DFT results

non-crystalline InGaZnO₄ with 6.9 surface OH groups per square nanometer, reaction HfCl4 → HfCl4* (between the inhibitors) at a full inhibitor layer of (dimethylamino)trimethylsilane (bound by SiMe3(NMe2) + H* → SiC3H9* + C2H7N; 3.4 per nm²), less one molecule per cell,, cell footprint 1.16 nm², gas pressure set to 10 Pa | transition-state theory on r2SCAN+rVV10 (remark: not checked against measurements; from a constrained structure, not a true saddle; one patch of a glass that a learned potential made; the slab has a lower form; the top may be a constrained point on the way into the layer; with estimated vibrations) | log10 of the prefactor of the reaction from the adsorbed state in s⁻¹ (250 °C) 12.1 | log10 of the rate constant of the reaction from the adsorbed state in s⁻¹ (250 °C) 9.2
Si(100)-(2×1), with one H on each dimer atom, reaction Si-H* + Mo(MeCp)(CO)2(NO) → Si-Mo(CO)2(NO)* + MeCpH (Mo(MeCp)(CO)2(NO) = dicarbonyl(methylcyclopentadienyl)(nitrosyl)molybdenum), 1.18 nm² cell, gas at 10 Pa | transition-state theory on r2SCAN+rVV10 (remark: this method missed its lab check on sticking probabilities; with estimated vibrations) | log10 of the prefactor of the reaction from the adsorbed state in s⁻¹ (250 °C) 12.7 | log10 of the rate constant of the reaction from the adsorbed state in s⁻¹ (250 °C) -7.5